Calculations on substitutional Ir on the Si site in α-quartz SiO2 (P3221) (charge -3, spin 1, about C1 symmetry, nucleus: O with 1 Si at 1.56 Å and 1 Ir at 2.18 Å, 2.18 Å from the atom with the most spin) with HSE06 (remark: the ground state is unsure) yield an isotropic ¹⁷O hyperfine coupling a of -58.1 MHz, an axial ¹⁷O hyperfine coupling b (A∥ = a + 2b) of -9.30 MHz, a quadrupole coupling eQVzz/h of ¹⁷O of -3.88 MHz, a field-gradient asymmetry η of 0.62, a net spin on the atom (in its Voronoi cell) of 0.150 electrons and a net s spin on the atom (in its PAW sphere) of 0.014 electrons.
With HSE06, we obtain for Cu on Hf's site in HfZrO4 (Pc) (polar orthorhombic phase, Hf and Zr in alternate (001) planes, charge -1, spin 1, about C1 symmetry, nucleus: O with 1 Cu at 2.01 Å, 1 Hf at 2.04 Å and 1 Zr at 2.16 Å, 2.01 Å from the atom with the most spin, mean of 2 alike) an isotropic ¹⁷O hyperfine coupling a of -27.9 MHz, an axial ¹⁷O hyperfine coupling b (A∥ = a + 2b) of -13.3 MHz, a quadrupole coupling eQVzz/h of ¹⁷O of -4.63 MHz, a field-gradient asymmetry η of 0.60, a net spin on the atom (in its Voronoi cell) of 0.163 electrons and a net s spin on the atom (in its PAW sphere) of 0.008 electrons.
Calculations on substitutional P on the O site in magnesium oxide (MgO) (charge +1, spin 1, about D3d symmetry, nucleus: O with 6 Mg at 2.08 to 2.10 Å, 5.95 Å from the atom with the most spin, mean of 6 alike) with HSE06 yield an isotropic ¹⁷O hyperfine coupling a of -0.38 MHz, an axial ¹⁷O hyperfine coupling b (A∥ = a + 2b) of -0.31 MHz, a quadrupole coupling eQVzz/h of ¹⁷O of 0.04 MHz, a net spin on the atom (in its Voronoi cell) of 0.003 electrons and a net p spin on the atom (in its PAW sphere) of 0.003 electrons.
With r²SCAN on HSE06 geometries, we obtain for substitutional Mg on the Al site next to a vacancy on the Al sublattice in alpha-Al2O3 (R-3c) (charge -1, spin 1/2, about C1 symmetry, nucleus: O with 3 Al at 1.86 to 1.92 Å, with the most spin) (remark: the ground state is unsure; in a test radical the isotropic part was over 25% off the all-electron value) an isotropic ¹⁷O hyperfine coupling a of -91.5 MHz and an axial ¹⁷O hyperfine coupling b (A∥ = a + 2b) of -111 MHz.
With r²SCAN on HSE06 geometries, we obtain for substitutional Si on the Hf site next to interstitial N in monoclinic HfO2 (charge 0, spin 1/2, about C1 symmetry, nucleus: O with 1 Si at 1.68 Å and 2 Hf at 2.14 to 2.20 Å, 2.68 Å from the atom with the most spin) (remark: this charge is never the stable one; in a test radical the isotropic part was over 25% off the all-electron value) an isotropic ¹⁷O hyperfine coupling a of -4.84 MHz and an axial ¹⁷O hyperfine coupling b (A∥ = a + 2b) of -2.66 MHz.
Calculations on substitutional Ga on the Sn site in cassiterite (SnO2) (charge +1, spin 1, about C2v symmetry, nucleus: O with 1 Ga at 1.98 Å and 2 Sn at 2.09 Å, 2.8 Å from the atom with the most spin, mean of 2 alike) with r²SCAN on HSE06 geometries (remark: in a test radical the isotropic part was over 25% off the all-electron value) yield an isotropic ¹⁷O hyperfine coupling a of -4.89 MHz and an axial ¹⁷O hyperfine coupling b (A∥ = a + 2b) of -4.91 MHz.
Calculations on substitutional Fe on the Zr site in monoclinic ZrO2 (P21/c) (charge +1, spin 5/2, about C1 symmetry, nucleus: O with 1 Fe at 2.22 Å and 2 Zr at 2.25 to 2.28 Å, 2.22 Å from the atom with the most spin) with PBEsol on HSE06 geometries (remark: not a gapped ground state in this method) yield an isotropic ¹⁷O hyperfine coupling a of -14.7 MHz, an axial ¹⁷O hyperfine coupling b (A∥ = a + 2b) of -17.1 MHz, a quadrupole coupling eQVzz/h of ¹⁷O of -9.54 MHz and a net spin on the atom (in its Voronoi cell) of 0.756 electrons.
With HSE06, we obtain for Ni on Ga's site in β-Ga2O3 (C2/m) (charge 0, spin 1/2, on the Ga site with 6 O at a mean 2.00 Å, about C1 symmetry, nucleus: O with 3 Ga at 1.88 to 2.12 Å and 1 Ni at 1.97 Å, 1.97 Å from the atom with the most spin) an isotropic ¹⁷O hyperfine coupling a of -15.0 MHz, an axial ¹⁷O hyperfine coupling b (A∥ = a + 2b) of -0.53 MHz, a quadrupole coupling eQVzz/h of ¹⁷O of -3.09 MHz, a field-gradient asymmetry η of 0.72, a net spin on the atom (in its Voronoi cell) of -0.006 electrons and a net s spin on the atom (in its PAW sphere) of 0.001 electrons.
With HSE06, we obtain for interstitial O in aluminum nitride (AlN) (charge -1, spin 1/2, about Cs symmetry, nucleus: O with 3 Al at 1.73 to 1.96 Å, part of the defect, 2.03 Å from the atom with the most spin) (remark: this charge is never the stable one) an isotropic ¹⁷O hyperfine coupling a of -94.8 MHz, an axial ¹⁷O hyperfine coupling b (A∥ = a + 2b) of -40.6 MHz, a quadrupole coupling eQVzz/h of ¹⁷O of -2.67 MHz, a field-gradient asymmetry η of 0.15, a net spin on the atom (in its Voronoi cell) of 0.238 electrons and a net s spin on the atom (in its PAW sphere) of 0.012 electrons.
With DD-PBE0 on HSE06 geometries, we obtain for substitutional Mg on the Zn site next to interstitial F in indium gallium zinc oxide (InGaZnO4) (P2/m) (Ga and Zn ordered in rows, charge 0, spin 1/2, about C1 symmetry, nucleus: O with 1 Ga at 1.81 Å, 1 Zn at 2.08 Å and 1 Mg at 2.18 Å, with the most spin) (remark: a lower, rearranged state exists) an isotropic ¹⁷O hyperfine coupling a of -43.5 MHz, an axial ¹⁷O hyperfine coupling b (A∥ = a + 2b) of -101 MHz, a quadrupole coupling eQVzz/h of ¹⁷O of -9.90 MHz and a net spin on the atom (in its Voronoi cell) of 0.632 electrons.
Calculations on substitutional Mn on the Zn site in zinc oxide (ZnO) (charge +2, spin 3/2, about Cs symmetry, nucleus: O with 1 Mn at 1.77 Å and 3 Zn at 2.13 to 2.15 Å, 1.77 Å from the atom with the most spin) with DD-PBE0 on HSE06 geometries yield an isotropic ¹⁷O hyperfine coupling a of -2.41 MHz, an axial ¹⁷O hyperfine coupling b (A∥ = a + 2b) of 7.32 MHz, a quadrupole coupling eQVzz/h of ¹⁷O of -4.98 MHz and a net spin on the atom (in its Voronoi cell) of -0.001 electrons.
With PBEsol on HSE06 geometries, we obtain for O on N's site next to a vacancy of N in Si2N2O (Cmc21) (charge +1, spin 1/2, about C1 symmetry, nucleus: O with 2 Si at 1.62 to 1.65 Å, 3.94 Å from the atom with the most spin) (remark: this charge is never the stable one) an isotropic ¹⁷O hyperfine coupling a of -29.6 MHz, an axial ¹⁷O hyperfine coupling b (A∥ = a + 2b) of -2.83 MHz, a quadrupole coupling eQVzz/h of ¹⁷O of -5.24 MHz and a net spin on the atom (in its Voronoi cell) of 0.021 electrons.
Calculations on F on O's site next to a vacancy of In in bixbyite In2O3 (Ia-3) (charge -1, spin 1/2, on the In site with 6 O at a mean 2.19 Å, about C1 symmetry, nucleus: O with 3 In at 2.17 to 2.28 Å, with the most spin) with DD-PBE0 on HSE06 geometries (remark: this charge is never the stable one) yield an isotropic ¹⁷O hyperfine coupling a of -49.9 MHz, an axial ¹⁷O hyperfine coupling b (A∥ = a + 2b) of -131 MHz, a quadrupole coupling eQVzz/h of ¹⁷O of -13.4 MHz and a net spin on the atom (in its Voronoi cell) of 0.897 electrons.
With HSE06, we obtain for a vacancy of La in hexagonal La2O3 (P-3m1) (charge -2, spin 1/2, about Cs symmetry, nucleus: O with 4 La at 2.36 to 2.55 Å and 1 O at 2.41 Å, part of the defect, 2.41 Å from the atom with the most spin) (remark: this charge is never the stable one; the state is in doubt) an isotropic ¹⁷O hyperfine coupling a of -41.5 MHz, an axial ¹⁷O hyperfine coupling b (A∥ = a + 2b) of -46.5 MHz, a quadrupole coupling eQVzz/h of ¹⁷O of -5.24 MHz, a field-gradient asymmetry η of 0.13, a net spin on the atom (in its Voronoi cell) of 0.287 electrons and a net s spin on the atom (in its PAW sphere) of 0.007 electrons.